First-principles data

r²SCAN predicts that an O atom (bonded to 1 In and 2 Ga; 2.91 Å from the defect) at interstitial H (charge -1; as H on metal; nearest metals Ga at 1.6 Å, Zn at 1.7 Å, In at 3.3 Å, Ga at 3.4 Å and In at 3.4 Å) in low-density amorphous structure of InGaZnO4 at 5.24 grams per cubic centimetre (remark: such values missed their lab check; a learned potential made the glass; usually not the lowest form at this charge) has a ¹⁷O QCC (C_Q) of 4.83 MHz and an EFG asymmetry parameter η of 0.28.

HSE06 on r2SCAN geometries gives an O atom (bonded to 2 In and 1 Ga; to 3 In and 1 Ga without the defect; 3.40 Å from the defect) at an O vacancy (charge 0; the missing O was bonded to 3 In and 1 Zn; nearest metals In at 1.8 Å, Zn at 1.8 Å, In at 2.2 Å, In at 2.9 Å and Zn at 3.7 Å) in amorphous In-Ga-Zn-O (In:Ga:Zn = 1:1:2) (remark: such values missed their lab check; a learned potential made the glass) a ¹⁷O QCC (C_Q) of 2.33 MHz.